Formula  Symmetry  Case  Functional  Remark  Result
In-Ga-Zn oxide (amorphous, 3:2:1 metal atomic ratio)  -  O atom (neighbours Ga at 1.93 Å (which has 4 O), In at 2.25 Å (6 O), Zn at 2.25 Å (5 O), In at 2.32 Å (5 O), In at 2.55 Å (6 O); 2.96 Å from the defect) at an O vacancy (charge +1; the missing O was bonded to 1 In, 1 Ga and 1 Zn; nearest metals In at 2.2 Å, Ga at 2.5 Å, Zn at 2.6 Å, Zn at 2.7 Å and In at 3.4 Å)  LAK on r2SCAN geometries  not checked against measurements; a learned potential made the glass; it may ionize in a larger cell; this form is never the stable one in HSE06  ¹⁷O a$_{iso}$ -115 MHz; smallest-magnitude ¹⁷O A-tensor principal component -110 MHz; ¹⁷O hyperfine coupling A$_{yy}$ (intermediate-magnitude principal value) -111 MHz; largest-magnitude principal value of the ¹⁷O hyperfine tensor -123 MHz
bare (0001) face of ruthenium  -  reaction HfCl4 → HfCl3* + Cl*, 1.01 nm² supercell  RPBE//r2SCAN+rVV10  not checked against measurements  reaction energy from the separated reactants to the adsorbed products -0.58 eV
Mo(CH$_{3}$)Cl$_{4}$* → MoCl$_{4}$* + CH$_{3}$* on Mo(321)  -  -  rev-vdW-DF2  this method puts whole depositions too far uphill  reaction energy at infinite separation of the adsorbed species -1.12 eV
RhCl(PF3) adsorbed on the Rh(111) surface precovered with 6.0 × 10^14 Cl atoms/cm²  -  1.01 nm² surface supercell  rev-vdW-DF2  the layer rearranges into a higher form than its reference, and a lower one may exist; an adsorbed state may be short-lived  Bader net charge Q$_{ads}$ -0.14 e; work function change upon adsorption, ΔΦ 0.41 eV; wavenumber of the stiffest harmonic adsorbate mode 794 cm-1
uncovered (111) face of CoSi$_{2}$ with a terminal silicon–cobalt–silicon trilayer  -  Si atom (in Cl2Si; bonded to 2 Cl, and to Co and Si of the surface) of reacted SiHCl3 (split into Cl2Si (on Co and Si), H (on Si) and Cl (on Co and Si)), adsorbate coverage of 0.91 per nm²  r2SCAN ΔSCF on r2SCAN+rVV10 geometries  not checked against measurements; other products may be lower  Si 2p3/2 binding energy shift vs. gaseous SiHCl$_{3}$ (reference Si bonded to H and 3 Cl) after adding the work function of the surface without the adsorbate -2.99 eV; initial-state part of the Si 2p3/2 shift (relative to Si bonded to H and 3 Cl in gaseous SiHCl3, after adding the adsorbate-free surface's work function) 0.13 eV; final-state (screening) part of the Si 2p3/2 shift (relative to Si bonded to H and 3 Cl in gaseous SiHCl3, after adding the adsorbate-free surface's work function) -3.12 eV
gaseous Nb(NEt2)2⁻  -  triplet, anion of: bis(diethylamido)niobium  PBE0-D3(BJ)//ωB97X-D3(BJ)  -  electronic energy of the S = 2 state relative to the S = 1 state 0.15 eV
Si(100)-(2×1) passivated with one H per dimer atom (two per dimer)  -  etch step (*Si)2(*SiH)SiH + H2(g) → (*Si)(*SiH)SiH2 + *SiH (H2 breaking the Si-Si back bond), 1.18 nm² surface cell  ωB97M-V//r2SCAN+rVV10  not checked against measurements  energy of adsorption before the reaction step (negative if bound) -0.08 eV; reaction energy from the separated reactants to the product 0.45 eV
amorphous SiO2 with 4.1 OH per nm²  -  O atom (in C2H7OSi; bonded to H and Si; accepting an H bond from O) of the adsorbed product of the step O-SiMe2(NMe2)* + H2O → O-SiMe2(OH)* + HNMe2 (earlier: SiMe2(NMe2)2 binds at O-H and loses NMe2 as HNMe2), coverage 0.69 per nm²  HSE06 ΔSCF on r2SCAN+rVV10 geometries  not checked against measurements; one small patch, and a learned potential made the glass; the surface is metastable, as it has a lower form; the product may have lower forms  XPS chemical shift of O 1s vs. O bonded to 2 H in H$_{2}$O(g) -1.32 eV
a-MoO$_{3}$ with 4.1 OH/nm² (Mo native oxide model)  -  reaction Ru(chd)(CO)3 → Ru(chd)(CO)2* + CO (Ru(chd)(CO)3 = tricarbonyl(1,3-cyclohexadiene)ruthenium), 1.46 nm² periodic slab, gas held at 10 Pa  transition-state theory on optB88-vdW//r2SCAN+rVV10  r2SCAN+rVV10 missed its lab check on sticking probabilities; from a constrained structure, not a true saddle; one patch of a glass that a learned potential made; with estimated vibrations  log10 of the reactive sticking coefficient at 250 °C -3.5
gaseous Al(allyl)3  -  name: tris(allyl)aluminium  ωB97M-V without VV10//ωB97X-D3(BJ)  not checked against measurements  orientationally averaged static electronic polarizability 20.8 Å^3
adsorbate-free Ir (111) facet  -  surface Ir atom (bonded to 9 Ir, and to I of the adsorbate; 0.1 Å above the adsorbate-free surface's top heavy atom; one of 2 alike) beside intact adsorbed SiH2I2, adsorbate coverage of 0.98 per nm²  RPBE ΔSCF on r2SCAN+rVV10 geometries  its lab check passed, but had no case like this; at best metastable, as a reacted form is lower  binding energy of the Ir 4f7/2 photoemission line (zero at the Fermi level, calibrated using one measured line) 60.50 eV; Ir 4f7/2 CLS relative to the substrate component -0.30 eV
initially clean Ge(100)-p(2×2) with buckled dimers after adsorption of 12.5 O atoms per nm²  -  reaction 1/2 O2(g) → O(surface), 1.28 nm² surface cell  r2SCAN+rVV10  this method missed its lab check on metals; a rebuilt layer, which a real surface needn't reach  cumulative average reaction energy up to this coverage, starting from zero -2.79 eV; incremental reaction energy, averaged from 9.4 per nm² up to this coverage -2.71 eV
gas-phase reaction between MoOCl$_{3}$ and SiH$_{2}$ yielding the insertion product MoO(SiH$_{2}$Cl)Cl$_{2}$  -  -  r2SCAN-D4//ωB97X-D3(BJ)  the same calculation in ωB97M-V missed its lab check on activation energies  transition-state enthalpy at 298 K (relative to the separated reactants, doublet path, step 2 of 2) -232.1 kJ/mol
isolated Na⁰–Hf⁰ atom pair  -  different orbitals for different spins, lowest state found  scalar-relativistic r2SCAN  -  total spin squared ⟨S²⟩ at an interatomic distance of 0.6 Å 0.75; total spin squared ⟨S²⟩ at an interatomic distance of 0.7 Å 0.76; total spin squared ⟨S²⟩ at an interatomic distance of 0.8 Å 0.81; total spin squared ⟨S²⟩ at an interatomic distance of 0.9 Å 0.79; total spin squared ⟨S²⟩ at an interatomic distance of 1 Å 0.79; total spin squared ⟨S²⟩ at an interatomic distance of 1.1 Å 0.78
the aqueous cleavage of the Si-Si bond of SiF3-SiH3 (a cluster model of silicon) by HF2⁻  -  3 further explicit waters, etchant at 1 mol/L, associative path  ωB97M-V/SMD//B3LYP-D4  this method missed its lab check  gas-phase electronic energy term in the Gibbs free energy barrier ΔG‡ at 25 °C 152.1 kJ mol⁻¹; implicit-solvent correction to the activation free energy at 25 °C -95.3 kJ mol⁻¹; ZPE contribution to ΔG‡ at 25 °C -3.1 kJ mol⁻¹; thermal enthalpy term in the activation free energy at 25 °C -2.9 kJ mol⁻¹; −TΔS‡ at 25 °C 7.7 kJ mol⁻¹
Ni_4 on clean Ti-terminated TiN(111)  -  lowest-energy geometry found, no chemical reaction with the support  r2SCAN+rVV10  this method missed its lab check; the program warned about an electronic state; the slab's magnetism may be an artefact  energy gain per atom on clustering of isolated adatoms (positive if clustering is favorable) 0.25 eV; E_(N−1) + E$_{1}$ − E$_{N}$ (adsorbed clusters and isolated adatom) 0.29 eV
gas-phase ligand exchange between B(CH3)3 and AlCl3 to form BCl(CH3)2 and Al(CH3)Cl2  -  -  transition-state theory with Eckart tunneling on ωB97M-V//ωB97X-D3(BJ)  not checked against measurements  log₁₀ reaction probability per collision (100 °C, high-pressure limit) -8.9; log₁₀ reaction probability per collision (200 °C, high-pressure limit) -8.2; log₁₀ reaction probability per collision (300 °C, high-pressure limit) -7.6; log₁₀ reaction probability per collision (400 °C, high-pressure limit) -7.2
amorphous Si$_{3}$N$_{4}$, surface groups: 4.3 NH$_{2}$/nm² + 4.3 NH/nm²  -  reaction Ru(dmbd)(CO)3 → RuC9H10O3(NH2)* (in which the surface's Si-N bond parts, with what it took from the surface in brackets; Ru(dmbd)(CO)3 = tricarbonyl(2,3-dimethylbutadiene)ruthenium) at a full inhibitor layer of acetic acid (bound by AcOH + NH2* → C2H3O2* + NH3; 4.3 per nm²), less one molecule per cell,, 1.16 nm² supercell  ωB97M-V//r2SCAN+rVV10  not checked against measurements; its edge-sharing tetrahedra may be unusually reactive; one patch of a glass that a learned potential made; the slab has a lower form  reaction energy from the separated reactants to the adsorbed products -0.56 eV
rhombohedral ZnInGaO$_{4}$  No. 160  Pt dopant on an In site, ordered approximant, net defect charge +1 e, 1×10²⁶ defects/m³, e-ph scattering omitted  HSE06 (partly with r2SCAN force constants) + T-matrix and Boltzmann transport  the same calculation in r2SCAN missed its lab check on dopants that give free carriers; the real, disordered material conducts heat much less well  mean phonon-defect scattering rate at 0.5 THz (mass perturbation only) 0.0073 ns⁻¹; mean phonon-defect scattering rate at 1 THz (mass perturbation only) 0.13 ns⁻¹; mean phonon-defect scattering rate at 1.5 THz (mass perturbation only) 0.91 ns⁻¹; mean phonon-defect scattering rate at 2 THz (mass perturbation only) 7.7 ns⁻¹; mean phonon-defect scattering rate at 3 THz (mass perturbation only) 17 ns⁻¹; mean phonon-defect scattering rate at 4 THz (mass perturbation only) 32 ns⁻¹
freestanding GaN thin film with (0001) orientation and 5 cation layers derived from the wurtzite structure (P63mc)  -  bare surfaces  r2SCAN+rVV10  not checked against measurements; it may have no barrier to the lower form; only metastable  average cation Bader charge in cation layer 1 (counted from the positive polar surface) 1.30 e; average cation Bader charge in cation layer 2 (counted from the positive polar surface) 1.61 e; average cation Bader charge in cation layer 3 (counted from the positive polar surface) 1.63 e; average cation Bader charge in cation layer 4 (counted from the positive polar surface) 1.64 e; average cation Bader charge in cation layer 5 (counted from the positive polar surface) 1.66 e
gaseous SnHEt2⁺  -  singlet, cation of: diethylhydridotin  ωB97X-D3(BJ)  -  distance between the central Sn atom and a coordinating H atom 1.699 Å; distance between the central Sn atom and a coordinating C atom 2.109 Å; angle subtended at Sn by two C atoms 124 °; smallest angle subtended at tin by its carbon and hydrogen neighbours 118 °; largest C–Sn–H bond angle 119 °
4H-SiC  -  C-site vacancy neighboring a P dopant on a C site, 4H polytype, charge 0, spin 1/2, on the hexagonal site of C and the quasi-cubic site of C, about Cs symmetry, nucleus: C with 4 Si at 1.87 to 1.95 Å, 3.58 Å from the atom with the most spin, mean of 2 alike  HSE06  this charge is never the stable one  isotropic ¹³C hyperfine coupling constant 22.6 MHz; ¹³C anisotropic hyperfine parameter b (A∥ = a + 2b) 3.19 MHz; spin density integrated over the atom's Voronoi cell 0.032 electrons; s-projected spin magnetization within the atom's PAW sphere 0.004 electrons; p contribution to the site's PAW-sphere spin magnetisation 0.017 electrons
near-interface V_O, monoclinic HfO$_{2}$(001) on amorphous SiO$_{2}$  -  mixed Hf/Si coordination (1 Hf, 1 Si), 0.6 Å inside a-SiO$_{2}$ from interface 2  HSE06  one site in one model; not converged with the cell's size; this method missed its lab check  trap level E$_{t}$(+2/0) above E$_{V}$ of monoclinic HfO$_{2}$ 3.57 eV; (+2/0) charge-state transition energy measured downward from the bottom of the monoclinic HfO$_{2}$ conduction band 2.11 eV; (+2/0) charge transition level above the a-SiO$_{2}$ VBM 4.18 eV; trap level (+2/0) below E$_{C}$ of a-SiO$_{2}$ 3.29 eV
polycrystalline gold (fcc) interconnect line with a 1 nm insulating liner  -  trench twice as deep as wide, 295 K, diffuse walls, grain length three times the conductor's width  LAK + a Boltzmann-Landauer line model  not checked against measurements; some of the line model's inputs missed their lab checks; the functionals differ widely on the bulk resistivity; the grain boundaries' resistance may not be converged; the grain boundaries' resistance may depend on the cell  line resistance (12 nm trench width) 504 Ω/μm